tetragonal Mo2B [I4/mcm, No. 140]
functional: r2SCAN
N(E) within ~0.4 eV of EF: 0.606 states/eV per atom

intermetallic RhSn2 [Cmce, No. 64]
functional: MACE-MPA-0 (machine-learned potential)
formation energy: -0.43 eV/atom